Calculated properties

MoSbAs (#12) / DFT-PBEsol / bulk modulus 120 GPa
RbLi₂InBr₆ (#148) / DFT-r2SCAN / average ε_∞ 2.828 / mean long-wavelength refractive index 1.682 / extraordinary minus ordinary refractive index -0.141